According to GGA-PBEsol, Mg2HfZrSb4 (P2/m, monoclinic) has a formation energy of -0.38 eV/atom.
At the MACE-MPA-0 (machine-learned potential) level, Zn2ScPN4 (I-4, tetragonal) (lattice fixed to that of Zn2GaPN4) shows an elastic constant C44 of 87.87 GPa, a Poisson's ratio (Hill average) of 0.352, a longitudinal speed of sound in a polycrystal of 7.379 km/s, a transverse speed of sound in a polycrystal of 3.524 km/s and an elastic Debye temperature of 532.0 K.